Calculated properties

a mean-field microkinetic model on rev-vdW-DF2 (worse than guessing on published processes) run on thermal ALD of Rh on Rh(111) from Rh(C2H4)2Cp, then NH3, then H2, doses: 10 Pa for 2 s then 100 Pa for 10 s then 100 Pa for 10 s, with 5 s purges (remark: this model missed its lab check; the model has no sink for the precursor's carbon, so any that stays limits growth; the precursor may go on decomposing, so the real window may end far lower; the film may be impure) finished: lowest deposition temperature within the ALD window, scanned from 50 to 400 °C = 300 °C
rev-vdW-DF2 run on CHNH adsorbed on the (010) surface of ScSi with mixed Sc/Si termination (lattice parameters c < a < b) finished: net QTAIM charge on the adsorbate = -1.80 e, work function change upon adsorption at one adsorbate per 1.16 nm² = -0.10 eV, top harmonic vibrational frequency of the adsorbed species = 3376 cm^-1
PBEsol on rescaled r2SCAN geometries run on tetragonal Mo1 Si2 (I4/mmm, tetragonal), freestanding 0.68 nm thick membrane with (110) surface orientation, made, 3 atomic planes, ordered array of 5.6 O adatoms per nm² on the upper surface, at 300 K, current flow in the [1-10] direction (remark: not checked against measurements) finished: ballistic conductance divided by width (G_b/W) = 4.02 G₀/nm, ballistic conductance per unit area = 0.460 ×10¹⁵ S/m², ratio of ballistic conductance per cross-sectional area to that of the bulk = 3.78, σ/σ_bulk in the constant relaxation time approximation with τ = τ_bulk = 2.40, ballistic conductance normalised by that of the bare film for the same transport direction = 0.706
ωB97M-V//ωB97X-D3(BJ) run on gas-phase ion-pair formation e⁻ + AsCl2(OtBu) → AsCl2⁻ + OtBu⁺ (rearranged) + e⁻ (remark: not checked against measurements; a ground state's spin is unsure) finished: minimum energy thermochemically required for the reaction at 0 K = 7.17 eV
HSE06-D3(BJ)//r2SCAN+rVV10 run on α-cristobalite SiO2(101) with 4.9 single silanols per nm², reaction O-AlMe(OiPr)* + H2O → O-Al(OH)(OiPr)* + CH4 (co-reactant's ligand exchange; following O-H* + AlMe2(OiPr) → O-AlMe(OiPr)* + CH4; the grafted Al is bonded to one O and one OH of the surface), 1.63 nm² cell (remark: r2SCAN+rVV10 missed its lab check on barriers; a lower path may exist) finished: barrier height referenced to the adsorbed state = 1.31 eV, apparent activation energy (TS relative to the separated reactants) = 0.42 eV, reverse activation barrier measured from the adsorbed final state = 1.96 eV
RPBE//rev-vdW-DF2 run on the reaction CH2CCH2* → CH2CCH* + H* on Ru(0001) (remark: not checked against measurements) finished: energy of reaction with all species adsorbed separately = -0.44 eV
HSE06 on r2SCAN geometries run on amorphous In-Ga-Zn-O (In:Ga:Zn = 1:3:2), O atom (bonded to 1 In and 2 Ga; 3.39 Å from the defect) at an O vacancy (charge 0; the missing O was bonded to 3 Ga; nearest metals Ga at 1.4 Å, Ga at 1.7 Å, Ga at 1.9 Å, Zn at 3.5 Å and Zn at 3.5 Å) (remark: such values missed their lab check; a learned potential made the glass; the sign means little, as η is near 1) finished: ¹⁷O quadrupolar coupling constant C_Q = -3.66 MHz
r2SCAN+rVV10//rev-vdW-DF2 run on the reaction 4 Ru(acac)3(g) + 26 Al(CH3)2Cl(g) + 12 H2(g) → Ru4Al13(s) + 13 Al(CH3)Cl2(g) + 6 CH3CCC(CH3)O(g) + 6 CH3CHO(g) + 6 CH3CCH(g) + 39 CH3(g) + 12 H2O(g), acac: acetylacetonate (remark: this method missed its lab check, putting depositions too far uphill) finished: reaction energy (electronic) = 79.27 eV, Gibbs reaction energy at 200 °C, all gases at 1 bar each = 46.26 eV, Gibbs reaction energy at 300 °C, all gases at 1 bar each = 40.02 eV, Gibbs reaction energy at 400 °C, all gases at 1 bar each = 33.86 eV
r2SCAN meta-GGA run on Ti2N (P42/mnm), C migration by the interstitial mechanism, at rest C takes a site of N and pushes that atom out, at the highest saddle for diffusion along [001], C next to 4 Ti finished: net Bader charge of carbon = -1.74 e, Bader atomic volume of carbon = 12.7 Å3
PBE0-D3(BJ) run on gaseous Si(SiMe3)4 finished: molecular dipole = 0.00 D, energy of the highest-lying occupied molecular orbital = -6.72 eV, theoretical frontier orbital energy gap = 6.39 eV, ZPVE = 1177.7 kJ mol⁻¹, S°(298 K) = 803 J/(mol K), wavenumber of the strongest IR-active mode in the harmonic approximation = 858 cm^-1
ωB97M-V//ωB97X-D3(BJ) run on gas-phase reaction NH3 + Si(CH3)(OSiH3)3 → CH4 + Si(NH2)(OSiH3)3, second reactant: a molecular model of a methyl; surface modeled: a low-k organosilicate (remark: not checked against measurements) finished: enthalpy change from reactants to products at 298 K = -62.2 kJ mol⁻¹, reaction Gibbs energy Δ_rG at 100 °C and 1 bar = -65.1 kJ mol⁻¹, reaction Gibbs energy Δ_rG at 200 °C and 1 bar = -65.6 kJ mol⁻¹, reaction Gibbs energy Δ_rG at 300 °C and 1 bar = -66.1 kJ mol⁻¹, reaction Gibbs energy Δ_rG at 400 °C and 1 bar = -66.5 kJ mol⁻¹
LAK with a full core hole on r2SCAN geometries run on amorphous In-Ga-Zn-O (In:Ga:Zn = 1:3:6), O atom (neighbours Zn at 1.88 Å (which has 3 O), Ga at 1.97 Å (4 O), Zn at 2.04 Å (4 O), Zn at 2.07 Å (4 O); 2.38 Å from the defect) at an O vacancy (charge +2; the missing O was bonded to 1 Ga and 3 Zn; nearest metals Ga at 2.1 Å, Zn at 2.4 Å, Zn at 2.4 Å, Zn at 2.6 Å and Zn at 2.9 Å), 1 eV broadening applied, energy calibrant: measured ZnO peak (remark: such values missed their lab check; a learned potential made the glass; includes a lasting rearrangement of the glass) finished: O K-edge onset energy (σ = 0.25 Mb) = 532.43 eV, intensity-weighted mean energy of the O K-edge absorption (528–548 eV) = 538.34 eV, O K-edge NEXAFS peak position (1st of 2) = 534.2 eV, absorption peak position E_peak at the O K edge (peak 2 of 2) = 536.8 eV
r2SCAN+rVV10 run on perovskite cell of 8 SrTiO₃ units with co-substitution of 1 Ti by Sc and 1 O by F, lowest-energy config. found, stress = 0, SG Cm, pseudocubic a ≤ b ≤ c (remark: not checked against measurements) finished: lattice parameter a = 3.917 Å, b-axis length = 3.917 Å, c-axis length = 3.927 Å, cell volume divided by the number of formula units = 60.24 Å3, mean metal–anion–metal bridging angle between octahedra = 169.5 degrees, maximum deviation from 90° of the angles between lattice vectors = 0.2 degrees
harmonic transition-state theory on RPBE//rev-vdW-DF2 run on SiI₃OCH₃* → CH₃O* + SiI₃* on Si-terminated TaSi₂(10-12) (remark: the path may rise further; only an estimate, as no saddle converged; further bonds break past the saddle; the reactant is unbound in this method, so this means little) finished: 200 °C forward rate constant, log10(k/s⁻¹) = 6.5, 300 °C forward rate constant, log10(k/s⁻¹) = 7.4, 400 °C forward rate constant, log10(k/s⁻¹) = 8.1
CCSD(T)//ωB97X-D3(BJ) run on the gas-phase dissociation W(O)Me2 → WMe2 + O (remark: not checked against measurements; a ground state's spin is unsure) finished: energy required to break the bond at T = 0 K = 7.72 eV
HSE06 on r2SCAN+rVV10 geometries run on yttrium- and titanium-doped Pca2_1 ZrO₂ with the two dopants on 6.25% and 3.12% of the cation sites respectively and 1.56% of the O sites vacant for charge compensation, zero stress, single Zr₂₉Y₂TiO₆₃ SQS, homogeneous polarization switching via Pbcm, O ions crossing the cation planes (remark: not checked against measurements) finished: ferroelectric switching barrier = 149.8 meV per formula unit